Simulation summary

According to GGA-PBEsol, V$_2$Zr$_2$CN (P2/m) (remark: without LO-TO splitting) has a maximum zone-center phonon frequency (no LO-TO splitting) of 664 1/cm.